Computed values

We ran GGA-PBEsol on the (112) surface of Lu4Sc11O21 [P-1] and found that its work function φ is 2.77 eV.
We ran r²SCAN on the (112) face of PV2 [Pnma, No. 62] and found that its work function φ is 4.23 eV.
When the (210) face of Al2LiNi [Fm-3m, No. 225] (spin-restricted) is calculated with r²SCAN, the work function φ is 3.44 eV.
When the (013) face of Ir2PTb [P2_1/c, No. 14] is calculated with r²SCAN, the work function φ is 3.90 eV.
We ran r²SCAN on the (113) face of Ni4Pd5ScTi2 [P4/mmm, No. 123] (spin-restricted) and found that its work function φ is 4.70 eV.
We ran r²SCAN on the (010) face of Ca2O3Sc [Immm, No. 71] and found that its work function φ is 3.03 eV.
When the (111) face of Cu6GaGe [P4/mmm, No. 123] is calculated with r²SCAN, the work function φ is 4.62 eV.
When the (021) surface of Ta3NbNi2 [Cmmm] (no spin) is calculated with r²SCAN, the work function φ is 4.10 eV.
We ran r²SCAN on the (100) surface of Ca3Lu2Ge5 [Pnma] and found that its work function φ is 2.09 eV.
We ran r²SCAN on the (130) surface of Ca3IrN [Cmcm] and found that its work function φ is 2.63 eV.
When the (001) face of CeP2Ru2 [I4/mmm, No. 139] is calculated with r²SCAN, the work function φ is 1.74 eV.
When the (10-10) face of Be3N3Ta [P6_3/mmc, No. 194] is calculated with r²SCAN, the work function φ is 3.63 eV.
When the (10-17) face of S2Sc4Se [R-3m, No. 166] is calculated with r²SCAN, the work function φ is 3.11 eV.
We ran RPBE on the (110) face of BiGaSn [I4mm, No. 107] and found that its work function φ is 3.87 eV.
When the (100) face of Cd3Sn [Pmmn, No. 59] is calculated with r²SCAN, the work function φ is 4.02 eV.
When the (001) surface of Ru4ZnSi3 [P4/mmm] is calculated with r²SCAN, the work function φ is 4.44 eV.
We ran r²SCAN on the (111) face of BeNiTa [P4/nmm, No. 129] and found that its work function φ is 4.45 eV.
We ran r²SCAN on the (0001) face of B4Ti3Tl2 [P-3m1, No. 164] and found that its work function φ is 4.17 eV.
We ran r2SCAN+rVV10 on the (01-12) surface of SbTe3 [P-3m1] and found that its work function φ is 4.80 eV.
We ran r²SCAN on the (110) surface of FeAlN [P4/nmm] and found that its work function φ is 3.38 eV.
We ran r2SCAN+rVV10 on the (0001) face of GeSbSnTe [R-3m, No. 166] and found that its work function φ is 4.87 eV.
We ran r2SCAN+rVV10 on the (120) face of BNi3 [Pnma, No. 62] (spin-restricted) and found that its work function φ is 4.87 eV.
When the (010) surface of RbCuAu4 [Cmmm] is calculated with r²SCAN, the work function φ is 2.27 eV.
We ran r²SCAN on the (110) face of B2 CuPd [Pm-3m, No. 221] and found that its work function φ is 5.03 eV.